Compound  Symmetry  System  Theory  Remark  Result
zinc-blende SeZn  -  Si_i  DD-RSH-CAM  the guest may have taken a host atom's site  shortest Si–Se bond length, q = +4 2.28 angstrom
As2Se3  C2/m  Si_i  DD-RSH-CAM  -  shortest Si–Se bond length, q = +4 2.27 angstrom; shortest Si–Se bond length, q = +2 2.22 angstrom; shortest Si–Se bond length, q = 0 2.25 angstrom
cristobalite-like GeSe2  I-42d  Si_Ge  DFT-HSE06  this charge state isn't settled  shortest Si–Se bond length, q = 0 2.28 angstrom; silicon displacement from the lattice site in the 0 charge state 0.01 angstrom; shortest Si–Se bond length, q = -2 2.23 angstrom; silicon displacement from the lattice site in the -2 charge state 0.14 angstrom
gamma-InSe  R3m  Si_i  r2SCAN+rVV10  -  shortest Si–Se bond length, q = +2 2.72 angstrom; shortest Si–Se bond length, q = 0 2.39 angstrom
alpha-GeSe  Pnma  Si_i  DD-RSH-CAM  this charge state isn't settled  shortest Si–Se bond length, q = +4 2.28 angstrom; shortest Si–Se bond length, q = +2 2.28 angstrom; shortest Si–Se bond length, q = 0 2.27 angstrom
wurtzite CdSe  P63mc  Si_Cd  r2SCAN+rVV10  -  shortest Si–Se bond length, q = +2 2.32 angstrom; silicon displacement from the lattice site in the +2 charge state 0.01 angstrom